Calculated properties

With DFT (PBEsol), we obtain for the (118) facet of Ac3Ni4Rh2B6C3 (I4/mmm) (spin-paired calculation) a specific surface energy of 1.56 J/m2.

With DFT (r2SCAN), we obtain for the (210) facet of Sc2MnRh (Fm-3m) a specific surface energy of 1.44 J/m2.

With DFT (r2SCAN), we obtain for the (10-1) facet of Ca4Cu3Ga (Pm) (alternative termination) a specific surface energy of 0.71 J/m2.

Calculations on the (201) facet of SrCoGa6 (P4/mmm) (spin-paired calculation) with DFT (r2SCAN) yield a specific surface energy of 0.99 J/m2.

With DFT (r2SCAN), we obtain for the (10-14) facet of Ni3Ga3Ge2 (R3m) (spin-paired calculation) a specific surface energy of 1.14 J/m2.

With DFT (r2SCAN), we obtain for the (010) facet of Al3PSe3 (Cmc21) a specific surface energy of 0.46 J/m2.

Calculations on the (21-34) surface of La2PN (R-3m) with DFT (r2SCAN) yield a specific surface energy of 0.73 J/m2.

Calculations on the (001) surface of HgSi2O4 (Imma) with DFT (r2SCAN) (remark: may be polar) yield a specific surface energy of 1.50 J/m2.